Computed values

r2SCAN gives WIr3 on InP(001) an interface energy of 0.85 J/m2.

r2SCAN gives Pt2Te3 on O-terminated diamond(110) an interface energy of 2.26 J/m2.

r2SCAN predicts that YGa on c-BN(001) has an interface energy of 2.51 J/m2.

r2SCAN gives the GaN (000-1)–V3Ir interface an interface energy of 1.25 J/m2.

r2SCAN gives the Ge (001)–NbC interface an interface energy of 1.10 J/m2.

r2SCAN gives the AlN (000-1)–NiAs interface an interface energy of 2.00 J/m2.

r2SCAN predicts that the O-terminated diamond (001)–ScRu interface has an interface energy of -5.79 J/m2.

r2SCAN predicts that the Si (001)–PdCoO2 interface has an interface energy of -4.73 J/m2.

r2SCAN predicts that the diamond (111)–Pt interface has an interface energy of 2.94 J/m2.

r2SCAN gives the 4H-SiC (0001)–Cu interface an interface energy of 1.86 J/m2.

r2SCAN predicts that HfPd3 on ZnS(110) has an interface energy of 1.27 J/m2.

r2SCAN predicts that Ti2Pd3 on ZnO(10-10) has an interface energy of -0.59 J/m2.

r2SCAN gives the ZnO (0001)–YH2 interface an interface energy of -4.86 J/m2.

r2SCAN predicts that Hf on H-terminated diamond(111) has an interface energy of 0.87 J/m2.

r2SCAN predicts that VH2 on Ge(111) has an interface energy of 1.06 J/m2.

r2SCAN predicts that the InGaAs2 (001)–VPt interface has an interface energy of 0.71 J/m2.

r2SCAN gives the AlN (10-10)–Mg2Au interface an interface energy of 1.50 J/m2.

r2SCAN gives the GaSb (110)–TaPd2 interface an interface energy of 0.28 J/m2.

r2SCAN gives the F-terminated diamond (110)–Cr3Si interface an interface energy of -1.56 J/m2.

r2SCAN predicts that the 4H-SiC (0001)–NiAl interface has an interface energy of 2.13 J/m2.

r2SCAN predicts that the AlSb (110)–C49-TiSi2 interface has an interface energy of 0.98 J/m2.

r2SCAN predicts that the ZnTe (110)–TaC interface has an interface energy of 1.49 J/m2.

r2SCAN predicts that the SiGe (110)–Y3Si5 interface has an interface energy of 0.52 J/m2.

r2SCAN gives Ir2Si on GaN(0001) an interface energy of 1.42 J/m2.